GGA-PBEsol predicts that Ni2Si [I4/mmm, No. 139] (fixed Pt2Si cell) has a resistivity times mean free path, ρλ (mean over directions) of 9.776 10⁻¹⁶ Ω m², a resistivity times mean free path, ρλ (in the basal plane) of 13.44 10⁻¹⁶ Ω m² and a resistivity times mean free path, ρλ (along c) of 6.327 10⁻¹⁶ Ω m².

GGA-PBE predicts that B2 RuHf [Pm-3m, No. 221] has a resistivity times mean free path, ρλ (mean over directions) of 21.01 10⁻¹⁶ Ω m².

GGA-PBEsol gives In2CuAg [P-3m1, No. 164] a resistivity times mean free path, ρλ (mean over directions) of 8.111 10⁻¹⁶ Ω m², a resistivity times mean free path, ρλ (in the basal plane) of 7.786 10⁻¹⁶ Ω m², a resistivity times mean free path, ρλ (along c) of 8.851 10⁻¹⁶ Ω m² and a Poisson's ratio (Hill average) of 0.421.

GGA-PBEsol predicts that PtAgCu2 [I-4m2] has a resistivity times mean free path, ρλ (mean over directions) of 9.415 10⁻¹⁶ Ω m², a resistivity times mean free path, ρλ (in the basal plane) of 9.633 10⁻¹⁶ Ω m², a resistivity times mean free path, ρλ (along c) of 9.008 10⁻¹⁶ Ω m² and a Poisson's ratio (Hill average) of 0.406.